Simulation summary

aluminium nitride (AlN), C interstitial (C(i)), charge 0, spin 1, about Cs symmetry, nucleus: Al with 3 N at 1.86 to 1.87 Å and 1 C at 1.91 Å, 1.91 Å from the atom with the most spin, mean of 2 alike
functional: HSE
remark: the ground state is unsure; the isotropic part lacks core polarization
principal ²⁷Al hyperfine value (smallest in size): 68.7 MHz
principal ²⁷Al hyperfine value (middle in size): 69.7 MHz
principal ²⁷Al hyperfine value (largest in size): 93.5 MHz

alpha-Al2O3 (space group R-3c), interstitial Cu, charge +2, spin 1/2, about Ci symmetry, nucleus: Al with 6 O at 1.82 to 2.07 Å, 3.7 Å from the atom with the most spin, mean of 4 alike
functional: HSE
remark: the isotropic part lacks core polarization
principal ²⁷Al hyperfine value (smallest in size): 1.04 MHz
principal ²⁷Al hyperfine value (middle in size): 1.18 MHz
principal ²⁷Al hyperfine value (largest in size): 3.30 MHz